According to PET-OMat-S (machine-learned potential), HfFePtSi2 (I-4m2, no. 119) has a ΔH_f of -0.7 eV per atom.
According to PET-OMAD-S (machine-learned potential), K2Au (P6/mmm, no. 191) has a ΔH_f of 0.1 eV per atom.
At the PET-OMAD-S (machine-learned potential) level, Cu3PSSe3 (Cm) shows a ΔH_f of -0.2 eV per atom.
At the GGA-PBEsol level, Sc2PdCu2 (I4/mmm) shows a ΔH_f of -0.5 eV per atom.
At the TPSS level, CaAgS2 (P4/mmm, no. 123) shows a ΔH_f of -1.0 eV per atom.
According to HSE, La2Pd2AlInGa4 (Pmm2, no. 25) has a ΔH_f of -0.8 eV per atom.
At the PET-OMat-S (machine-learned potential) level, Zr3P (I-4, no. 82) shows a ΔH_f of -0.8 eV per atom.
At the HSE level, Be2HgSSe2 (Cmc21) shows a ΔH_f of -0.7 eV per atom.
According to r²SCAN, VTaSe4 (P2/c, no. 13) (remark: doubtful) has a ΔH_f of -0.8 eV per atom.
At the HSE level, Ba2CaRuS6 (I4/m) (remark: doubtful: it includes the strain energy of another functional's geometry) shows a ΔH_f of -1.3 eV per atom.
According to DFT-LDA, 3C-SiC (F-43m, no. 216) has a ΔH_f of -0.3 eV per atom. Measurements on it find a formation enthalpy of -64 kJ/mol, or -0.332 eV/atom (3C).
According to GGA-PBEsol, Sc4GaSeS2 (P2/m, no. 10) has a ΔH_f of -1.6 eV per atom.
At the GGA-PBEsol level, ZrCu4Ga (F-43m, no. 216) shows a ΔH_f of -0.2 eV per atom.
According to r²SCAN, WGaI6 (F-43m, no. 216) has a ΔH_f of -0.2 eV per atom.
According to GGA-PBEsol, TaNbAsP (Cm) has a ΔH_f of -0.9 eV per atom.
According to GGA-PBEsol, ZnGa2O4 (Cmcm) has a ΔH_f of -1.7 eV per atom.